Computed values

CsScMo2O8 [P-3m1, #164], +1% uniaxial deformation along [1-100] | HSEsol | theoretical smallest direct gap 5.069 eV
Ag5HgSbO6 [P-31c, #163], -3.6% (11-20) biaxial strain | r2SCAN | volume 14.2 Å³ per atom
Pt2S2SeTe [P3m1, #156] | PBE+D3(BJ) | volume 20.0 Å³ per atom
Sr2HfTiO6 [P4/mmm], at 12 GPa | PBEsol (remark: doubtful) | hole mass (harmonic mean over directions) 1.155 m_e
WZrRuN3 [P-6, #174] | vdW-DF-C09 (remark: doubtful: it includes the strain energy of another functional's geometry) | formation energy -0.61 eV per atom
PbHgTe2 [P3m1] | PBE | formation energy -0.18 eV per atom
orthorhombic Co2Si | LDA | net magnetic moment 0.11 μB per atom
TaO2F [P4/mmm, #123] | PBE | lowest optical phonon at the zone centre (negative if imaginary) -143.7 cm⁻¹